{"formula": "CoPd₆Cu", "sg": "Fm3̄m, no. 225", "xc": "DFT-r2SCAN", "reflectance (λ = 450 nm) [%]": 63, "reflectance (λ = 550 nm) [%]": 67, "reflectance (λ = 633 nm) [%]": 70, "reflectance (λ = 650 nm) [%]": 71}
{"formula": "Tl₂PaBr₄F₂", "sg": "C2/m, no. 12", "xc": "r2SCAN+rVV10", "formation enthalpy [eV atom⁻¹]": -2.01}
{"formula": "Sc₃Pd₂Zn₇", "sg": "R3̄m, no. 166", "xc": "DFT-r2SCAN", "imaginary part of the interband dielectric function at 0.5 eV": 117, "imaginary part of the interband dielectric function at 0.75 eV": 60, "imaginary part of the interband dielectric function at 1 eV": 34, "imaginary part of the interband dielectric function at 1.25 eV": 18, "imaginary part of the interband dielectric function at 1.5 eV": 12, "imaginary part of the interband dielectric function at 2 eV": 7.6}
{"formula": "Ba₂LaNbO₆", "sg": "P2₁/c, no. 14", "xc": "r2SCAN shifted to the HSE06 gap", "direct absorption onset at α = 1 μm⁻¹ [eV]": 4.87, "calculated absorption onset relative to the band gap [eV]": 0.29, "direct absorption onset at α = 10 μm⁻¹ [eV]": 5.41, "direct absorption coefficient at 589 nm [per μm]": 0.00, "theoretical maximum power conversion efficiency of a 0.5 μm thick solar cell from direct absorption [%]": 0.0}
{"formula": "CdUF₆", "sg": "Fm3̄m, no. 225", "xc": "r2SCAN+U", "energy offset ΔE to the next same-spin valence band [eV]": 0.20}
{"formula": "BaPd₅Ag₇", "sg": "Imm2, no. 44", "xc": "DFT-r2SCAN", "imaginary part of the interband dielectric function at 0.5 eV": 64, "imaginary part of the interband dielectric function at 0.75 eV": 58, "imaginary part of the interband dielectric function at 1 eV": 36, "imaginary part of the interband dielectric function at 1.25 eV": 22, "imaginary part of the interband dielectric function at 1.5 eV": 16, "imaginary part of the interband dielectric function at 2 eV": 13}
{"formula": "calcium monoselenide", "sg": "R3m, no. 160", "xc": "r2SCAN+rVV10", "calculated VBM–CBM gap [eV]": 2.57, "expt.": "CaSe (NaCl type, Fm-3m): band gap 3.85 eV (single crystal, 2 K, indirect, X conduction band to Γ valence band)"}
{"formula": "Mg₄HfPt₅", "sg": "P4/mmm, no. 123", "xc": "DFT-r2SCAN", "5d-projected local density of states at the Fermi level per eV per hafnium atom": 0.70, "5d-projected local density of states at the Fermi level per eV per platinum atom": 0.28}